First-principles data

Calculations on a (010)-oriented monoclinic ordered Sb2Se1.5Te1.5 surface [C2/m] (8.3 Å film) with PBE+D3(BJ) (remark: doubtful: it includes the strain energy of another functional's geometry) yield a surface energy σ of 0.60 J m-2.
Calculations on the (11-20) surface of W2CSi [P-6m2] (7.4 Å film) with PBEsol yield a surface energy σ of 2.88 J m-2.